DFT results

[DFT (r2SCAN)] NiPd2 (P-3m1): density = 10.84 g/cm³, mean distance to the nearest neighbour = 2.582 Å, lattice constant a = 2.732 Å, lattice constant c = 6.435 Å, mean distance from the Pd site to its 12 nearest neighbours = 2.718 Å
[hybrid DFT (HSE06)] Fe3SnCd2 (P4/mmm): net moment = 1.44 μB per atom